Simulation summary

Crystal  Space group  System  Theory  Remark  Result
GaAs  F-43m  C on Ga's site at the As core of the 90° Shockley partial, Burgers vector 1/6⟨112⟩, line along ⟨110⟩, glide plane (111), core structure: glide set, with the double-period reconstruction, one defect per 16.0 Å of line  dielectric-dependent r2SCAN hybrid on r2SCAN geometries  the same calculation in r2SCAN missed its lab check in Si; the core shifts or is rebuilt, so it depends on the defects' spacing; includes the potential of a charged line, which depends on the cell  binding energy to the dislocation (positive if they attract, Fermi level at mid-gap, charge -1 at the core and +1 in the bulk) 0.85 eV
SiC  P63mc  C vacancy at the threading edge (a-type) dislocation, 4H, Burgers vector b = 1/3⟨11-20⟩, dislocation line ∥ [0001], (1-100) glide plane, most stable core found, one defect every 10.1 Å along the dislocation  HSE06 on r2SCAN geometries  the same calculation in r2SCAN missed its lab check in Si; may not be converged with the cell's size; a better reconstructed core would probably bind less  binding energy to the dislocation (positive if they attract, Fermi level 0.97 eV above the valence band) 4.02 eV; binding energy to the dislocation (positive if they attract, Fermi level 1.89 eV above the valence band) 5.35 eV
Si  Fd-3m  Sb on Si's site at the Lomer edge dislocation, Burgers vector 1/2⟨110⟩, line along ⟨110⟩, glide plane (001), core structure: 5/7 ring, one defect per 15.4 Å of line  dielectric-dependent r2SCAN hybrid on r2SCAN geometries  the same calculation in r2SCAN missed its lab check; the crystal between the cell's cores is strongly sheared  binding energy to the dislocation (positive if they attract, charge +1) 0.59 eV